Calculations on an O atom (bonded to 3 Ga; 2.87 Å from the defect) at interstitial H (charge +1; as a hydroxyl; nearest metals Zn at 2.2 Å, Zn at 2.4 Å, In at 2.5 Å, Ga at 2.7 Å and Ga at 2.8 Å) in amorphous InGaZnO4 with DFT (r2SCAN) (remark: not checked against measurements; a learned potential made the glass; without the cell's charged background, about 0.2 eV higher per unit of positive charge; with the core hole its sign may differ) yield an initial-state O 1s core-level shift (CLS) from the mean O binding energy in the defect-free film of 0.22 eV and an initial-state O 1s core-level shift (CLS) from the same atom's binding energy in the pristine structure of -0.27 eV.